Calculated properties

MoTiN2 (space group P4/mmm) | SevenNet-l3i5 (machine-learned potential) | elastic stiffness constant C11: 290.0 GPa | elastic stiffness constant C12: 290.8 GPa | elastic stiffness constant C13: 158.5 GPa | elastic stiffness constant C33: 562.8 GPa | elastic stiffness constant C44: 12.91 GPa
ScGe2NbO8 (space group I-4) | MACE-MPA-0 (machine-learned potential) (remark: without LO-TO splitting) | ω_max(Γ): 744 cm^-1